4H-silicon carbide, substitutional Ni impurity at the Si site, 4H polytype, charge -2, spin 1, on the hexagonal site of Si, about C3v symmetry, nucleus: C with 4 Si at 1.87 to 1.90 Å, 4.77 Å from the atom with the most spin, mean of 6 alike
functional: PBEsol on HSE06 geometries
¹³C isotropic hyperfine parameter a_iso: 5.78 MHz
dipolar ¹³C hyperfine coupling constant T (A∥ = a_iso + 2T): 1.25 MHz
N↑ − N↓ in the atom's Voronoi cell: 0.021 electrons

the aqueous cleavage of the Si-C bond of Si(OH)3-CH2SiH3 (a cluster model of SiC or SiCO) by HF, no further explicit waters, etchant at 1 mol/L, associative path
functional: B3LYP-D4/C-PCM
remark: this method missed its lab check
Gibbs energy change at 25 °C on going from the structure at the foot of the ωB97M-V barrier to the one at its top: 179.2 kJ/mol